Computed values

crystal	system	method	remark	only stable charge state within the gap of amorphous InGaZn4O7 [e]
Ga interstitial near the amorphous HfO2/amorphous InGaZn4O7 interface	4.0 Å into the amorphous InGaZn4O7 from interface 2, bonded to 5 O at charge +3	HISS	one site in one model; shallow levels aren't counted; includes a wider rearrangement of the stack	3